DD-PBE0 on HSE06 geometries predicts that C incorporated on the O sublattice complexed with Zr incorporated on the Hf sublattice (C_O–Zr_Hf) in monoclinic HfO2 [P2_1/c, No. 14] (charge +3, spin 1/2, on the O site with 3 Hf at a mean 2.08 Å, about C1 symmetry, nucleus: Hf with 6 O at 2.06 to 2.19 Å and 1 C at 2.31 Å, 2.31 Å from the atom with the most spin) has a local spin population from Voronoi analysis of 0.090 electrons.